LuZrInAl [P4mm], on the lattice of HfZrInAl
functional: DFT (PBEsol)
calculated Eg: 0.00 eV

C4Ge2Hf3Sn3 [P3m1], at 1 GPa
functional: hybrid DFT (HSE06)
calculated Eg: 0.00 eV

BeHg3S2Se2 [R3m]
functional: hybrid DFT (HSE06)
calculated Eg: 0.52 eV

AgAlHg2S2Se2 [P1]
functional: B1WC
calculated Eg: 1.23 eV